ferroelectric orthorhombic hafnium oxide, Y–Ti complex (YHf–TiHf), charge 0, spin 1/2, about C1 symmetry, nucleus: Y with 7 O at 2.14 to 2.55 Å, part of the defect, 4.67 Å from the atom with the most spin
functional: HSE06
remark: a lower, rearranged state exists; the electron may be partly the host's own
net spin within the atom's Voronoi cell: 0.003 electrons
integrated p spin density inside the atomic PAW sphere: 0.004 electrons
d-orbital spin population in the atom's PAW sphere: 0.001 electrons
f component of the site's PAW-sphere spin magnetisation: 0.001 electrons